## ordered K$_{0.5}$Rb$_{0.5}$GaF$_{3}$ (P1)
DFT (r2SCAN) results
average distance from K to its 8 nearest neighbors: 2.811 Å